formula, space group, method, average DOS within approximately ±0.2 eV of the Fermi level [states/eV per atom], mean magnitude of the group velocity on the Fermi surface [10⁵ m/s]
HfTiB2, P4/mmm, GGA-PBE, 0.570, 6.163